DFT results

HgLiFrSe2 (space group I-4m2) was studied in DFT-r2SCAN, where its formation energy equals -1.0 eV/atom.